Calculated properties

| formula | space group | case | method | remark | result |
|---|---|---|---|---|---|
| Cl-terminated Si(001)-(2×1) with rebonded SB steps | - | reaction H2(g) + Cl* → H* + HCl(g) (exchange with a surface group; the two bonds swap partners) at a surface Si atom that is rebonded to a step, 4.73 nm² simulation cell | ωB97M-V//r2SCAN+rVV10 | not checked against measurements; includes a rearrangement after desorption | E_des of the gaseous product -0.01 eV |
| thermal-mode ALD of WSi2, step 1 W(C6H6)2, step 2 SiH4, on the Si-terminated tetragonal WSi2(112) growth surface | - | doses: 10 Pa for 2 s then 100 Pa for 10 s, with 5 s purges | a mean-field microkinetic model on RPBE//rev-vdW-DF2 (worse than guessing on published processes) | this model missed its lab check; the model has no sink for the precursor's carbon, so any that stays limits growth; saturation is unsure, as dense layers rebuild the surface; no growth of WSi2; that may be false, as this functional puts deposition too far uphill | net growth per cycle (GPC) of Si at 100 °C 0.00 atoms/nm²; net growth per cycle (GPC) of W at 100 °C 0.00 atoms/nm²; net growth per cycle (GPC) of Si at 200 °C 0.00 atoms/nm²; net growth per cycle (GPC) of W at 200 °C 0.00 atoms/nm² |
| the reaction cyclo[CH(O)CHCHCHCH]* + O* → cyclo[CCHCH(O)CHCH]* + OH* on Mo(321) | - | - | RPBE//rev-vdW-DF2 | not checked against measurements | energy of reaction with all species adsorbed separately 0.87 eV |
| α-quartz O2Si | No. 154 | (H_{i} + Mg_{Si}) complex, spin-polarized, total moment 1 μB at charge state +2 and 0 μB at charge state +1 | HISS | it has rearranged away from the named sites; the same atoms are lower as another defect; such barriers missed their lab check, and real ones can be far lower | classical hole capture barrier at charge +1 from the configuration coordinate diagram 0.05 eV; ΔEb for h⁺ capture (Marcus), initial charge state +1 0.06 eV |
| amorphous-phase InGaZnO4 | - | O atom (bonded to 3 Ga; 2.99 Å from the defect) at an O vacancy holding one H (charge -1; as H on metal; the missing O was bonded to 2 In, 1 Ga and 1 Zn; nearest metals In at 1.6 Å, In at 2.0 Å, Zn at 2.2 Å, Ga at 3.3 Å and Ga at 3.4 Å) | LAK on r2SCAN geometries | such values missed their lab check; a learned potential made the glass; metals trap two of the electrons, and in HSE06 such forms are almost never as stable as charge +1 | ¹⁷O quadrupole coupling constant (C_Q) 5.38 MHz |
| 4H-CSi | No. 186 | Mo_{C} defect, polytype 4H, h site, charge q = +2, relaxed off-site into a configuration resembling Mo_i–V_C, free-carrier scattering omitted, defect density 1e20/cm³, temperature 300 K, relaxation-time approx. | HSE06 (partly with r2SCAN force constants) + T-matrix and Boltzmann transport | the same calculation in r2SCAN missed its lab check on dopants that give free carriers; the defect's scattering is probably a little low; from a small supercell, whose images affect the defect strongly | phonon frequency at 50% cumulative lattice thermal conductivity 2.1 THz; Λph at 50% cumulative κph 2100 nm |
| adsorbate-free W(110) | - | surface W atom (bonded to 10 W, and to 2 C of the adsorbate; 0.1 Å above the adsorbate-free surface's top heavy atom) beside the adsorbed product of the step CoCp(CO)2 → Co(C5H5)(CO)* + CO*, adsorbate coverage of 0.88 per nm² | r2SCAN on r2SCAN+rVV10 geometries | the product may have lower forms | Bader atomic charge q(W) in the electronic ground state 0.46 e; Bader charge of W with the core hole (hole charge included) -0.13 e |
| pristine Ge(100) with tilted dimers in a p(2×2) arrangement | - | GeCl4 adsorbed, cell footprint 1.28 nm², gas pressure set to 10 Pa | transition-state theory on optB88-vdW//r2SCAN+rVV10 | not checked against measurements | common logarithm of the fraction of sites occupied by the intact molecule at equilibrium at 250 °C, disregarding reactions -7.2 |
| pristine (0001) face of the α polymorph of Al2O3 | - | ordered monolayer of the phosphonic acid C11H25O3P (R-PO(OH)2 → RPO3H* + H*, R = undecyl, H* on a surface anion) | BEEF-vdW on rev-vdW-DF2 geometries | not checked against measurements; a small difference, which magnifies errors; at one density or more, protons moved, so the layer isn't quite the equation's product; at one density or more, includes a rearrangement of the surface | grafting energy per additional molecule between grafting densities of 2.56 and 3.41 nm⁻² (negative = favourable) -2.1 eV; grafting energy per additional molecule between grafting densities of 3.41 and 5.11 nm⁻² (negative = favourable) -2.1 eV |
| the gas-phase dissociation Rh(CO)2⁺ → Rh(CO) + CO⁺ | - | - | ωB97M-V//ωB97X-D3(BJ) | not checked against measurements; a ground state's spin is unsure | dissociation energy (T = 0 K) 7.79 eV |
| dipolar dissociation (DD) channel e⁻ + AsH(CF3) → [CF3]⁻ + [AsH]⁺ + e⁻ (gas phase) | - | - | B2GP-PLYP-D3(BJ)//ωB97X-D3(BJ) | not checked against measurements | thermochemical reaction threshold ΔE(0 K) 10.27 eV |
| Br-covered Ru(0001) at a coverage of 4.0 Br atoms/nm², starting from the clean surface | - | in-plane supercell area: 0.76 nm2 | r2SCAN+rVV10 | from a provisional projection | ⟨ICOHP⟩ of the Br–Ru bonds of an fcc-site Br adatom bonded to 3 Ru -1.73 eV; mean ICOBI per Br–Ru bond for Br adsorbed in an fcc hollow and coordinated to 3 Ru 0.28 |
| solid Al(thf)Cl3 | - | molecular crystal, space group P21, hypothetical packing copied from the Ga analogue | r2SCAN-D4//rev-vdW-DF2 | the same calculation in rev-vdW-DF2 missed its lab check on differences between like compounds; melting and decomposition are ignored; this method overstates metal-organics' vapor pressures, on average over tenfold | vapour pressure at 25 °C expressed as log₁₀(p/Pa) -0.5; vapour pressure at 75 °C expressed as log₁₀(p/Pa) 1.8; vapour pressure at 125 °C expressed as log₁₀(p/Pa) 3.5; vapour pressure at 175 °C expressed as log₁₀(p/Pa) 4.8; equilibrium sublimation temperature at p = 1 Torr 358 K |
| H2O on O/Ir(111) at an O precoverage of 5.8 atoms/nm² | - | periodic surface cell of 1.03 square nanometres | rev-vdW-DF2 | this method missed its lab check on clean surfaces | ΔE_ads (negative for stable adsorption) -0.78 eV; change in E_ads with respect to the pristine surface (positive = less strongly bound) -0.25 eV |
| Cu | No. 225 | W on Cu's site at the top of the slip by 1/6[11-2] on (111) | PBEsol on r2SCAN geometries | not checked against measurements | E_seg at the site nearest the fault plane, negative for binding 0.000 eV; E_seg at the most stable site near the fault, negative for binding -0.009 eV |
| one In atom on free-standing nanoporous graphene with a H-terminated one-ring pore (6 C atoms removed, 6 rim atoms each bonded to one H) | - | - | r2SCAN+rVV10 | this method missed its lab check | binding energy at the global-minimum site with respect to the free atom, positive if bound 1.06 eV; saddle-point energy for permeation relative to the free atom 1.28 eV; energy of the In atom at its global minimum site, bulk In as reference 1.58 eV; saddle-point energy for In permeation through the sheet, relative to bulk In 3.92 eV; ΔE at the most stable site, relative to an adatom on the defect-free sheet -0.12 eV; energy of the penetration transition state referenced to the adatom on the pristine sheet 2.22 eV |